Q: What does r²SCAN+rVV10 give for cubic Ca2Sn (Fm-3m)?
A: The rigidity modulus is 24 GPa and the Young's modulus E is 57 GPa.

Task: estimate the r2SCAN result for the As$_{3}$Ca$_{2}$InPt$_{7}$ (116) surface (#119).
Answer: work function φ 4.5 eV